First-principles data

## HfSiO₄ (space group P4̄m2, tetragonal)
DFT-PBEsol results
remark: doubtful
direction-averaged hole mass m_h (harmonic mean): 3.266 m0